DFT results

* La2RhIr3Si4 [No. 115]: DFT (r2SCAN) reflectance at a wavelength of 450 nm 42 %, reflectance at a wavelength of 550 nm 43 %, reflectance at a wavelength of 633 nm 44 %, reflectance at a wavelength of 650 nm 44 %
* LiTlMoO4 [Cm]: DFT (r2SCAN) average Li Bader charge 0.90 e, average Tl Bader charge 0.82 e, average Mo Bader charge 2.71 e, average O Bader charge -1.11 e
* Sc3Nb3Ru10B4 [Amm2]: DFT (r2SCAN) number of electrons in occupied 2p states per B atom 2.4, occupied B 2p band centre relative to EF -4.00 eV
* K3Na3MnCl8 [No. 166]: r2SCAN+U+rVV10 effective mass of electrons in the (001) plane 0.46 m_e, me* along c 0.45 m_e